At the r²SCAN ΔSCF on r²SCAN+rVV10 geometries level, a surface Co atom (bonded to 9 Co, and to N of the adsorbate; level with the adsorbate-free surface's top heavy atom; one of 2 alike) beside reacted NF3 (split into N (on Co) and 3 × F (on Co)) on clean Co(0001) surface (coverage 1.19 per nm²) (remark: its lab check passed, but had no case like this; its calibration, in a metal, may not carry over; other products may be lower; about the mean of a spin-split line) shows an E_B(Co 2p3/2) (E_F = 0, calibrated to one experimental line) of 778.60 eV.

According to DFT (PBEsol), polar orthorhombic (Pca21) ZrO2 with Al on 3.12% of the cation sites and F on 1.56% of the anion sites (stress-free, one quasi-random Zr31AlO63F cell, uniform polarization reversal with the polar and spacer layers swapping roles) (remark: not checked against measurements; another path to the same state is lower) has a ferroelectric switching barrier of 93.8 meV per formula unit.